[MS-B86bl] CaMg8Al4 (#12), Mg_{Al}[0], 26-atom supercell, elemental reference states (remark: doubtful: it includes the strain energy of another functional's geometry): defect formation energy = 0.30 eV
[r²SCAN] FePtCu2 (#119), Pt_{Cu}[0] (site 1 of 2), 32-atom supercell, elemental reference states: defect formation energy = -0.23 eV
[HSE06] V3W3N4 (#99), Va_{N}[0] (site 1 of 4), 40-atom supercell, elemental reference states (remark: doubtful: it includes the strain energy of another functional's geometry): defect formation energy = 2.02 eV
[LDA] SnSi6 (#12), Si_{i}[0], 42-atom simulation cell, Sn-rich chemical potentials (remark: doubtful: it includes the strain energy of another functional's geometry): defect formation energy = 2.76 eV
[AM05] CuHg2GaTe4 (#82), Va_{Te}[0], 32-atom supercell, elemental reference states (remark: doubtful: it includes the strain energy of another functional's geometry): defect formation energy = 1.82 eV
[PBEsol] BaAuSn (#44), O_{i}[0], 24-atom supercell, elemental reference states: defect formation energy = -2.99 eV
[HSE06] Ga3Al4P6As (#160), Ga_{Al}[0] (site 3 of 4), 56-atom supercell, elemental reference states (remark: doubtful: it includes the strain energy of another functional's geometry): defect formation energy = 0.45 eV
[SevenNet-l3i5 (machine-learned potential)] HfWN (#156), Va_{Hf}[0], 27-atom supercell, elemental reference states: defect formation energy = 2.40 eV